tritin tetroxide (Sn₃O₄) (#14), vacant oxygen site, site 4e at 0.23 0.68 0.5 by r2SCAN+rVV10 with HSE06 band edges (remark: further charges may be stable) → unpaired electron number in the q = +2 state 0.00, unpaired electron number in the q = +1 state 1, unpaired electron number in the q = 0 state 0.00, unpaired electron number in the q = -1 state 1
Ba₂MnO₃ (#15), neutral vacant oxygen site, site 4e at 0 0.39 0.25, O-rich by r2SCAN+U → formation energy E_f 5.21 eV
K3Cd2SbO6 (C2/m), O vacancy, site 4i at 0.27 0 0.69 by r2SCAN with HSE06 band edges (remark: further charges may be stable) → zero-phonon line (ZPL) for hole capture at q = +1 1.91 eV, Franck–Condon shift for hole capture at charge +1 1.07 eV, mean phonon energy ħω for hole capture at q = +1 44 meV, lower-bound estimate of the Huang–Rhys parameter S for hole trapping in charge state +1 24.3, classical hole capture barrier from the configuration coordinate diagram (initial charge +1) 0.16 eV, vertical emission energy for radiative hole capture by the +1 state 0.84 eV
rock-salt strontium oxide (#225), interstitial lithium atom by hybrid DFT (HSE06) → (+1/0) donor level above the valence band 4.77 eV, (+1/0) donor level below the conduction band 0.02 eV
(010)-oriented AuIrS₃Sn surface (#63), Au-terminated, with Sn beneath by DFT (r2SCAN) → γ_surf 0.45 J/m^2
(100)-oriented Be₂F₇LiNa₂ surface (#113), F-terminated, with Na beneath, from the bulk band edges by DFT (r2SCAN) → IP 9.70 eV
(011̄5)-oriented Ru₃Sb₂Zr₂ surface (#160), Zr-terminated, with Ru and Sb beneath, from the bulk band edges by hybrid DFT (HSE06) → IP 3.35 eV
RbMg4Mn6O15 (Im-3m) by DFT (r2SCAN) → μ0M 0.87 T, spin polarization ratio at the Fermi level 100 %